Ti₈Ir₂AgAu (space group I4/mmm, #139); r²SCAN-L; volume: 16.3 Å³/atom
In₂STe₂ (space group Imm2, #44); DFT-r2SCAN; volume: 34.0 Å³/atom